DFT results

| crystal | symmetry | method | compression modulus [GPa] | measured |
|---|---|---|---|---|
| GeO2 | I4/m | r²SCAN | 148 | GeO2 (rutile, P42/mnm): bulk modulus 265 GPa (single crystal, isothermal, K' assumed 4, diamond anvil cell XRD) |
| Lu2Mg5O8 | I4/mmm | r²SCAN | 158 | - |
| monoclinic RbSc$_{13}$Ti$_6$S$_{32}$ | P2/m, no. 10 | r²SCAN+rVV10 | 23 | - |
| hexagonal AcGe$_3$ | P6$_3$/mmc, no. 194 | r²SCAN | 66 | - |
| orthorhombic La$_2$Co | Pnma, no. 62 | r²SCAN | 40 | - |
| MoO$_3$-II | P2$_1$/m, no. 11 | r²SCAN+U | 43 | - |
| triclinic Mn$_4$NiBi$_4$ | P$\bar{1}$, no. 2 | r²SCAN | 45 | - |
| tetragonal Rh$_4$Ti$_3$Te$_4$ | I$\bar{4}$2m, no. 121 | r²SCAN+rVV10 | 131 | - |
| monoclinic Ag$_{11}$V$_{12}$O$_{36}$ | Cm, no. 8 | r²SCAN | 84 | - |
| orthorhombic MgZn$_3$TeS$_3$ | Pmn2$_1$, no. 31 | r²SCAN+rVV10 | 66 | - |
| ThPa2C2O3 | R3m | r²SCAN | 186 | - |
| Nb2Se3 | P21/m | r²SCAN | 71 | - |
| monoclinic Pd$_6$B | C2, no. 5 | r²SCAN | 175 | - |
| orthorhombic SrSc$_2$Sn$_2$Se | Pmmn, no. 59 | r²SCAN+rVV10 | 65 | - |
| rhombohedral YZnAsO | R$\bar{3}$m, no. 166 | r²SCAN | 98 | - |
| triclinic SrCeGd$_{11}$Cu$_3$O$_{24}$ | P1, no. 1 | r²SCAN | 133 | - |